First-principles data

r²SCAN predicts that NiTa8C4S8 (R-3m) has a largest atomic moment of 1.21 μB, a magnetisation of 0.06 T, a size of the spin polarisation at Fermi level of 5 % and a lead of parallel spins over the best other order of 7 meV per magnetic atom.

G₀W₀@r2SCAN predicts that Mo$_2$TaTi$_2$ (R-3m) has a lifetime of electrons at 2 eV by G0W0 of 6.2 fs, an inelastic mean free path of electrons at 2 eV by G0W0 of 2.6 nm, an inelastic mean free path of electrons at 5 eV by G0W0 of 0.5 nm, a lifetime of holes at 2 eV by G0W0 of 3.6 fs and an inelastic mean free path of holes at 2 eV by G0W0 of 0.9 nm.

PBEsol+DMFT at 300 K, paramagnetic, with an assumed rate for phonons gives RuMnSr$_2$O$_6$ (I4/m) (double counting: following, bands: pbesol, kelvin: 300) (remark: sensitive to the assumed scattering) a paramagnet's Seebeck coefficient at 300 K by DMFT of 80.7 μV/K.

r²SCAN predicts that KSbO$_3$ (R-3) has a bulk modulus of 77 GPa.